## CoCu₄ (P4₂/m, No. 84)
DFT (PBEsol) results
ρ: 9.322 g/cm³
average distance from each atom to its closest neighbor: 2.454 angstrom
a-axis lattice constant: 5.605 angstrom
cell parameter along the c axis: 7.103 angstrom
⟨d⟩ from the Co site to its 12 NNs: 2.502 angstrom

## Ni₂Mo₂AgCu₃ (P4mm, No. 99)
r2SCAN meta-GGA results
ρ: 9.733 g/cm³
average distance from each atom to its closest neighbor: 2.564 angstrom
a-axis lattice constant: 2.638 angstrom
cell parameter along the c axis: 14.90 angstrom
mean first-shell distance at the Ni site: 2.704 angstrom

## RbAlP (C2/m)
r2SCAN meta-GGA results
ρ: 3.067 g/cm³
average distance from each atom to its closest neighbor: 2.697 angstrom
a-axis lattice constant: 10.71 angstrom
cell parameter along the b axis: 3.961 angstrom
cell parameter along the c axis: 8.432 angstrom
angle β between the conventional lattice vectors a and c: 119.7 °

## Ag₂HgSiSTe₃ (Cm, No. 8)
DFT (PBEsol) results
ρ: 6.339 g/cm³
average distance from each atom to its closest neighbor: 2.451 angstrom
a-axis lattice constant: 8.867 angstrom
cell parameter along the b axis: 8.650 angstrom
cell parameter along the c axis: 7.277 angstrom
angle β between the conventional lattice vectors a and c: 126.2 °

## Ba₄Mg₃Cd (P4/mmm, No. 123)
r2SCAN meta-GGA results
ρ: 3.733 g/cm³
average distance from each atom to its closest neighbor: 3.738 angstrom
a-axis lattice constant: 4.334 angstrom
cell parameter along the c axis: 17.40 angstrom
⟨d⟩ from the Cd site to its 8 NNs: 3.681 angstrom

## NaBaCdSb (F-43m)
HSE06 hybrid DFT results
ρ: 4.948 g/cm³
average distance from each atom to its closest neighbor: 3.503 angstrom
a-axis lattice constant: 8.090 angstrom
⟨d⟩ from the Cd site to its 8 NNs: 3.503 angstrom

## C6Br4S4 (P21/c)
r2SCAN+D3(BJ) results
ρ: 2.831 g/cm³
average distance from each atom to its closest neighbor: 1.606 angstrom
a-axis lattice constant: 6.918 angstrom
cell parameter along the b axis: 5.979 angstrom
cell parameter along the c axis: 15.65 angstrom
angle β between the conventional lattice vectors a and c: 109.5 °

## Au3PSe4 (Pmn21)
r2SCAN meta-GGA results
ρ: 7.863 g/cm³
average distance from each atom to its closest neighbor: 2.356 angstrom
a-axis lattice constant: 7.938 angstrom
cell parameter along the b axis: 7.346 angstrom
cell parameter along the c axis: 6.792 angstrom
⟨d⟩ from the Au site to its 4 NNs: 2.702 angstrom